Formula	Symmetry	System	Functional	Remark	Result
Ga_As near the interface of Al2O3-capped, cation-terminated In0.5Ga0.5As(001)	-	2.6 Å into the In0.5Ga0.5As from interface 1, the upper cation-terminated (001) face of In0.5Ga0.5As against Al2O3, at a site bonded to 2 Ga + 2 In	HISS	one site in one model; one charge is only metastable; includes a wider rearrangement of the stack; the same calculation in HSE06 missed its lab check	trap energy ET − EV for the -1/-2 transition, with respect to the In0.5Ga0.5As valence band 1.13 eV
isolated slab with 6 metal-atom layers built from bulk P42/nmc ZrO2 in the (101) orientation	-	indexed on a 3.6 × 3.6 × 5.2 Å cell, with 2 H2O taken up on each face, doped with 1 Ti for Zr per 45 Å² cell, dopants in the second cation layer	PBEsol on r²SCAN+rVV10 geometries	not checked against measurements; sensitive to the arrangement of H	doping-induced change in the vacuum level difference (dopant-side surface minus opposite surface) 0.17 eV
monoclinic HfO2	-	(Lu_Hf + Zr_Hf) complex, charge +1, spin 1, about C1 symmetry, nucleus: Lu with 7 O at 2.13 to 2.43 Å, part of the defect, 2.25 Å from the atom with the most spin	HSE06	the isotropic part lacks core polarization	¹⁷⁵Lu isotropic hyperfine coupling constant A_iso -18.4 MHz; anisotropic ¹⁷⁵Lu hyperfine constant b (A∥ = a + 2b) 4.66 MHz
AlN	P63mc	Ti on Al's site at the perfect basal screw dislocation, Burgers vector 1/3⟨11-20⟩, line along ⟨11-20⟩, core structure: shuffle set, in the middle of a six-membered ring, one defect per 12.4 Å of line	dielectric-dependent r²SCAN hybrid on r²SCAN geometries	the same calculation in r2SCAN missed its lab check in Si	defect–dislocation interaction energy at defect charge q = +1, with attraction counted as positive 0.68 eV
(10-14) CoCl2 with one additional CoCl2 unit	-	ligand transfer Cl* + Hhfac → hfac* + HCl, which hands hfac to the added Co atom (originally bonded to 4 Cl), 1.49 nm² cell	r²SCAN+rVV10	-	interatomic O-Co distance in the activated complex (bond made by the reaction) 2.00 Å; interatomic H-Cl distance in the activated complex (bond made by the reaction) 1.48 Å; r(H-O) at the TS, bond broken 1.28 Å; r(Cl-Co) at the TS, bond broken 2.36 Å; lower bound on the barrier's imaginary frequency along the reaction coordinate at the transition state 479 cm^-1
short-circuited Co/wz-Al0.86Sc0.14N/Co heterostructure with all layers (0001)-oriented	-	8 cation planes thick, ordered alloy with zigzag chains of the rarer cation, hcp Co strained to fit the film, abrupt single-domain model, at the interface that the polarization points away from	r²SCAN+rVV10	not checked against measurements; an electrode reconstructed	area-normalised count of contacts from film scandium to electrode cobalt 6.6 per nm²; shortest distance from a film scandium atom to an electrode cobalt atom 2.66 Å; average Sc(film)–Co(electrode) bond length 2.90 Å
wurtzite GaN	-	(Ca_Ga + F_N) complex, charge 0, spin 1/2, about C1 symmetry, nucleus: Ca with 1 F at 2.18 Å and 3 N at 2.21 to 2.24 Å, part of the defect, 3.12 Å from the atom with the most spin	DD-PBE0 on HSE06 geometries	this charge is never the stable one	⁴³Ca nuclear quadrupole coupling constant -1.88 MHz; atomic spin population (Voronoi partitioning) 0.077 electrons
Be-doped Σ9 (114)[1-10] symmetric tilt grain boundary in bcc Mo	-	one solute atom per 0.84 nm²	RPBE	the same calculation in r2SCAN missed its lab check	minimum segregation energy over all sites, relative to a substitutional site in bulk Mo (negative if bound) -1.05 eV
H⁺ release from [Bi(C2H8N2)(H2O)5]³⁺ to form [Bi(C2H8N2)(OH)(H2O)4]²⁺ in aqueous solution	-	ligand, in any protonation state: ethylenediamine	ωB97M-V/C-PCM//B3LYP-D4 with no outer waters and a literature proton hydration energy	the same calculation in ωB97M-V/SMD missed its lab check	−log₁₀ Ka (T = 25 °C) -9.0
gas-phase reaction Si(OCH3)3(CH2CH2CH3) + SiCl(OSiH3)3 → SiCl(OCH3)2(CH2CH2CH3) + Si(OCH3)(OSiH3)3	-	second reactant: a molecular model of a chloride; surface modeled: silica	r²SCAN-D4//ωB97X-D3(BJ)	not checked against measurements	reaction enthalpy ΔHr (298 K) -16.8 kJ mol⁻¹
amorphous InGaZnO4 cooled from the melt at 3 K/ps	-	O atom (neighbours Ga at 1.85 Å (which has 4 O), Ga at 2.04 Å (5 O), Ga at 2.19 Å (5 O), In at 2.19 Å (7 O)), defect-free, quenched sample 7, 1 eV broadening, energy scale calibrated to ZnO's measured peak	LAK with a full core hole on r²SCAN geometries	not checked against measurements; a learned potential made the glass	σ_peak (O K-edge absorption, 1st of 3 peaks) 1.06 Mb; O K-edge XAS peak cross-section (peak 2 of 3) 0.82 Mb; O K-edge XANES peak cross-section (peak 3 of 3) 0.38 Mb
rutile TiO2	-	point defect Mn_Ti, charge -1, spin 2, about D2h symmetry, nucleus: Ti with 6 O at 1.89 to 2.00 Å, 2.9 Å from the atom with the most spin, mean of 2 alike	PBEsol on HSE06 geometries	not checked against measurements	quadrupole coupling constant eQV_zz/h for titanium-47 -18.6 MHz
h-BN	-	point defect V_B, at the measured lattice, charge 0, spin 1/2, about C2v symmetry, nucleus: N with 2 B at 1.41 Å, 2.76 Å from the atom with the most spin	r²SCAN on HSE06 geometries	may be spin-contaminated; in a test radical the isotropic part was over 25% off the all-electron value	isotropic hyperfine parameter A_iso of ¹⁴N -78.5 MHz; ¹⁴N anisotropic hyperfine constant b (A∥ = a + 2b) -35.1 MHz
amorphous In-Zn oxide (In:Zn = 1:5)	-	O atom (bonded to 4 Zn; 3.24 Å from the defect) at interstitial H (charge -1; as a hydroxyl; nearest metals Zn at 2.4 Å, Zn at 2.5 Å, Zn at 2.7 Å, Zn at 2.8 Å and Zn at 2.8 Å)	LAK on r²SCAN geometries	such values missed their lab check; a learned potential made the glass; it may ionize in a larger cell; metals trap two of the electrons, and in HSE06 such forms are almost never as stable as charge +1	¹⁷O QCC (C_Q) 4.00 MHz
ZrO2:(Sc,Cl) in the polar Pca2₁ phase, 6.25% cation-site Sc and 3.12% anion-site Cl	-	stress-free, one quasi-random Zr30Sc2O62Cl2 cell	r2SCAN	-	εr^S (static, mean) 26.8; low-frequency dielectric constant along [100], the long axis, at constant strain 22.8; ε22(0), electronic plus ionic, at fixed strain 28.0; static dielectric constant parallel to the polarization axis c at constant strain 29.6
zinc-blende GaAs	-	(Ga_As + Ga_As) complex, charge 0, spin 1, about Cs symmetry, nucleus: As with 4 Ga at 2.45 to 2.48 Å, 3.92 Å from the atom with the most spin, mean of 2 alike	PBEsol on HSE06 geometries	the ground state is unsure; not a gapped ground state in this method	CQ(⁷⁵As) 10.4 MHz; atomic spin population (Voronoi partitioning) 0.036 electrons
copper interstitial near the heterointerface of an amorphous SiO2 film on amorphous InGaZnO4	-	0.2 Å into the amorphous InGaZnO4 from interface 2, bonded to 4 O at charge +3, bonded to 2 O at charge +1	HSE06	one site in one model	net spin moment of the cell at charge +3 0.00 μ_B; length of the shortest bond formed by the Cu atom, with O, charge state +3 1.742 Å; partial charge of the copper atom from intrinsic atomic orbitals, charge state +3 1.44 e; Hirshfeld spin moment of the Cu atom carrying the most spin, charge state +3 0.21 μ_B
HfSiO4	I41/amd	Ti on Hf's site next to a vacancy of O, charge -1, spin 1/2, about Cs symmetry, nucleus: Hf with 7 O at 2.09 to 2.27 Å, 3.63 Å from the atom with the most spin	PBEsol on HSE06 geometries	hardly checked against measurements for such a metal; the isotropic part lacks core polarization	Hf-177 isotropic HFCC -2.55 MHz; ¹⁷⁷Hf dipolar HFC A_dip (A∥ = A_iso + 2A_dip) -0.16 MHz
(100) facet of LiF	-	ligand transfer F* + SiHCl3 → Cl* + SiHFCl2, which hands Cl to a top Li atom (originally bonded to 5 F), 1.18 nm² cell	r²SCAN+rVV10	-	new chlorine–lithium bond length in the product 2.36 Å
Os	P63/mmc, hexagonal	point defect N_i, under 1 bar of N2, if no compound forms	r²SCAN+rVV10 on rescaled r²SCAN geometries	the same calculation in r2SCAN missed its lab check on heats of solution	common logarithm of the equilibrium N-to-host atom ratio in solid solution at 100 °C -48.3; common logarithm of the equilibrium N-to-host atom ratio in solid solution at 400 °C -28.8; common logarithm of the equilibrium N-to-host atom ratio in solid solution at 800 °C -19.7
α-cristobalite SiO2(101) at a hydroxyl coverage of 4.9 nm⁻² (one OH per silanol Si)	-	reaction Mg-O-H* + Ti(OMe)4 → Mg-O-Ti(OMe)3* + MeOH (next cycle's ligand exchange; following O-H* + MgCp2 → O-Mg(C5H5)* + CpH and then O-Mg(C5H5)* + H2O → O-Mg(OH)* + CpH; the grafted Mg is bonded to two O and one OH of the surface), 1.63 nm² cell	r²SCAN+rVV10	the starting surface has a lower form	saddle-point distance R(H···O) of the bond formed in the reaction 1.22 Å; saddle-point distance R(Ti···O) of the bond formed in the reaction 1.92 Å; TS bond length of the scissile O-H bond 1.21 Å; TS bond length of the scissile Ti-O bond 2.05 Å; lower limit for the imaginary reaction-coordinate frequency of the activated complex 1008 cm^-1
amorphous indium-gallium oxide (1:5 In:Ga)	-	Ga atom (bonded to 4 O; 2.38 Å from the defect) at an O vacancy (charge +2; the missing O was bonded to 3 Ga; nearest metals Ga at 1.4 Å, Ga at 2.2 Å, Ga at 2.4 Å, Ga at 3.4 Å and Ga at 3.5 Å)	LAK on r²SCAN geometries	such values missed their lab check; a learned potential made the glass; the structure isn't a minimum in HSE06; includes a lasting rearrangement of the glass	⁷¹Ga quadrupolar coupling constant C_Q 35.2 MHz
elementary step *SiH2I2 → *SiHI2 + *H on tetragonal-phase MoSi2(110) with mixed Mo/Si termination	-	-	r²SCAN+rVV10//rev-vdW-DF2	not checked against measurements	reaction energy relative to isolated adsorbed species, without coadsorbate interactions 0.02 eV
amorphous indium-zinc oxide (5:1 In:Zn)	-	In atom (bonded to 6 O; 3.13 Å from the defect) at interstitial H (charge -1; as a hydroxyl; nearest metals Zn at 2.2 Å, In at 2.4 Å, In at 2.5 Å, In at 2.7 Å and In at 3.1 Å)	LAK on r²SCAN geometries	such values missed their lab check, which had only other elements; a learned potential made the glass; the structure isn't a minimum in HSE06; it may ionize in a larger cell; metals trap two of the electrons, and in HSE06 such forms are almost never as stable as charge +1; includes a lasting rearrangement of the glass	¹¹⁵In NMR quadrupolar coupling parameter C_Q -235 MHz